Calculated properties

| formula | space group | system | theory | remark | calculated gap between filled and empty levels [eV] |
|---|---|---|---|---|---|
| trigonal InSb2Se3 | P-3m1, #164 | neutral missing antimony atom (v(Sb)) (3-fold site), 48-atom supercell | rVV10 | doubtful: the moment doesn't fit the electron count, so bands are partly filled on this k-mesh | 0.000 |
| stannite-type copper cadmium tin selenide | - | nitrogen substituting for selenium (N(Se)), 1 of 16 replaced | r2SCAN+D3(BJ) | - | 0.000 |
| cubic PdTi4S8 | F-43m, #216 | neutral missing titanium atom (v(Ti)), 52-atom supercell | PBEsol | - | 0.000 |
| orthorhombic ordered Cd0.75Zn0.25Se0.5Te0.5 | Amm2, #38 | antimony substituting for tellurium (Sb(Te)), 1 of 8 replaced | LDA | - | 0.000 |
| monoclinic GaIn6As2Sb5 | Cm, #8 | neutral antimony on the arsenic site (Sb(As)) (next to 1 Ga and 3 In), 42-atom supercell | HSE06 | - | 0.000 |
| rhombohedral InHgAsSe | R3m, #160 | - | vdW-DF2 | - | 0.000 |
| monoclinic LaSe2 (lanthanum diselenide) | P21/c, #14 | bismuth substituting for selenium (Bi(Se)) (next to 1 Se), 1 of 16 replaced | PBEsol | - | 0.000 |
| monoclinic Rb2Po3 | Cc, #9 | barium substituting for rubidium (Ba(Rb)) (site 2 of 2), 1 of 12 replaced | HSE06 | - | 0.000 |
| In7P2As4Sb | Cm | Si substituting for In (site 7 of 7), 1 in 21 | HSE06 | - | 0.000 |
| cubic Ga2Ru3La5 | I213, #199 | tin substituting for gallium (Sn(Ga)), 1 of 8 replaced | HSE06 | - | 0.000 |
| CdO | P63mc | neutral Cd vacancy (site 1 of 2), 32-atom cell | PBEsol | doubtful: the moment doesn't fit the electron count, so bands are partly filled on this k-mesh | 0.000 |
| monoclinic SnGe7Si4 | Pm, #6 | neutral interstitial hydrogen (H(i)), 24-atom supercell | GFN1-xTB (tight binding) | - | 0.000 |